Computed values

monoclinic (P21/c) Hf0.5Zr0.5O2 with Yb on 6.25% of the cation sites and compensating vacancies on 1.56% of the O sites, stress-free, one quasi-random Hf15Zr15Yb2O63 cell by r2SCAN+rVV10 (remark: not checked against measurements; 4f levels left out) -> calculated band gap (counting any defect levels) 3.81 eV
a-Ga-Zn-O (cation ratio Ga:Zn = 1:1), O atom (of a hydroxyl; neighbours Ga at 1.85 Å (which has 4 O), Ga at 1.88 Å (4 O); H at 1.028 Å; 1.03 Å from the defect) at interstitial H (charge +1; as a hydroxyl; nearest metals Ga at 2.4 Å, Ga at 2.5 Å, Ga at 2.5 Å, Zn at 2.6 Å and Zn at 2.7 Å) by LAK on r2SCAN geometries (remark: such values missed their lab check; a learned potential made the glass) -> quadrupole coupling C_Q of ¹⁷O 6.26 MHz, field-gradient asymmetry η 0.34
CH2CHCHC adsorbed on Mo/Si-terminated tetragonal MoSi2(110) by rev-vdW-DF2 -> net Bader charge on the adsorbate -2.31 e, work function change on adsorption (one adsorbate per 1.25 nm²) -0.23 eV, highest harmonic wavenumber of the adsorbate 3041 cm-1
amorphous SiO$_2$ surface bearing 4.1 OH groups per nm², reaction [C2H3O2]* + Ru(acac)2(CO)2 → [C2H3O2]Ru(acac)2(CO)* + CO (Ru(acac)2(CO)2 = bis(acetylacetonato)dicarbonylruthenium) at a full inhibitor layer of acetic acid (bound by AcOH + OH* → C2H3O2* + H2O; 3.4 per nm²), less one molecule per cell,, surface cell area 1.45 nm² by rev-vdW-DF2//r2SCAN+rVV10 (remark: not checked against measurements; one patch of a glass that a learned potential made; the separated products may be too high; the slab has a lower form) -> reaction energy (from the separated reactants to the separated products) 0.62 eV
gaseous InH2F, name: fluorodihydridoindium by B2GP-PLYP-D3(BJ)//ωB97X-D3(BJ) (remark: not checked against measurements) -> vertical ionization energy 11.36 eV, adiabatic ionization energy (the cation is rearranged) 8.08 eV, vertical electron affinity 0.26 eV, adiabatic electron affinity 0.82 eV, anion vertical detachment energy 1.72 eV
reaction Al(acac)* → Al* + acac* on Al/Sc-terminated Al3Sc(111), acac: acetylacetonate by r2SCAN+rVV10//rev-vdW-DF2 (remark: the same calculation in rev-vdW-DF2 missed its lab check; DFT didn't follow the whole path) -> activation barrier from the adsorbed reactant 1.05 eV
β-gallium oxide (C2/m), O vacancy, defect charge +1, S = 1/2, O position (3 × Ga, d$_{avg}$ = 1.91 Å), ~Cs point symmetry by PBEsol on HSE06 geometries (remark: this charge is never the stable one) -> net spin on all the Ga atoms 0.59 electrons, net spin on all the O atoms 0.41 electrons
Ti-site-substituted SrTiO$_3$ in the perovskite structure (1 Ge per 4 f.u.), monodomain P4/m crystal, stress-free lattice, a ≤ b ≤ c in the pseudocubic frame, fixed-strain values at 0 K by LDA (remark: the same calculation in r2SCAN+rVV10 missed its lab check; omits the quantum motion that keeps real SrTiO3 non-polar) -> permittivity between fields of ±1 MV/cm (along b) 97.9, polarization induced by 1 MV/cm (along b) 8.58 μC/cm², energy density stored at 1 MV/cm (along b) 3.87 J/cm³